Computed values

ScMnFe2C (#123), neutral Sc antisite on the Mn site, calculated in a cell of 40 atoms
functional: PBEsol
electronic density of states near the Fermi level (within about 0.4 eV): 1.015 states/eV per atom
spin polarization near the Fermi level: -11.05 %
total spin moment ms of the cell: 3.376 Bohr magnetons
largest local magnetic moment (spin contribution): 1.531 Bohr magnetons

Pt9Pd2Zn (P4/mmm), neutral Pt vacancy (site 3 of 4), 48-atom cell, from the pure elements
functional: r2SCAN
formation enthalpy: 1.24 eV

Ni2AgSi, (110) slab, approximately 8 Å thick, indexed in the ordered unit cell, with Au on the outermost Ag sites
functional: PBEsol
electron work function: 4.89 eV

MoSi3C4 (#1)
functional: AM05
electronic density of states near the Fermi level (within about 0.4 eV): 0.339 states/eV per atom

Zr6NO (#148), neutral N vacancy defect, 32-site supercell, all Δμ = 0 relative to the elemental phases
functional: BLYP
remark: doubtful: it includes the strain energy of another functional's geometry
formation enthalpy: 3.90 eV

Cd2Zn2Se3Te (R3m), In substituting for Cd (site 1 of 2), 1 in 8
functional: MACE-MPA-0 (machine-learned potential)
ΔE_sub: 0.51 eV

InGaAlP3 (Cmc21), (110) surface, 7.7 Å film
functional: r2SCAN
ionization potential: 5.76 eV

Bi2Se3O10 (#15), As on the O site (site 4 of 5), substitution level 1/20
functional: r2SCAN
ΔE_sub: 4.01 eV

chalcopyrite CdGeAs2, Ga on the Cd site, substitution level 1/8
functional: WC
remark: doubtful: it includes the strain energy of another functional's geometry
ΔE_sub: 0.06 eV

Mg3La (#194)
functional: vdW-DF-C09
electronic density of states near the Fermi level (within about 0.2 eV): 0.951 states/eV per atom

chalcopyrite ZnGeAs2 (#122), Ti on the Ge site, substitution level 1/10
functional: PBEsol
calculated largest spacing between adjacent energy levels near the Fermi level: 0.472 eV
calculated energy separation between the highest filled and lowest empty states: 0.472 eV
experiment: undoped ZnGeAs2 (chalcopyrite, I-42d): band gap 1.15 eV (at Γ)

marcasite-type NiSe2 (Pnnm), Pt substituting for Ni, 1 in 8
functional: LDA
electronic density of states near the Fermi level (within about 0.4 eV): 0.637 states/eV per atom

SnGe5C2 (#8), N on the C site (next to 2 Ge and 2 Sn), substitution level 1/8
functional: LDA
remark: doubtful: it includes the strain energy of another functional's geometry
ΔE_sub: -1.00 eV

Ag3ZnIn8, (111) slab, thickness of about 11 Å, with substitution of the outermost In by Ga
functional: PBEsol
mean nearest-neighbour (NN) spacing: 2.768 angstrom
geometric thickness (center to center of the outermost atoms): 8.643 angstrom
nearest-neighbour separation between a substitutional atom and the host film: 2.683 angstrom

Ga2Al6N7P (#156)
functional: r2SCAN
electronic density of states near the Fermi level (within about 0.4 eV): 0.054 states/eV per atom

La3Pd2Sn4(010) surface (#12), 9.4 Å thick
functional: vdW-DF-cx
electronic density of states near the Fermi level (within about 0.2 eV): 0.677 states/eV per atom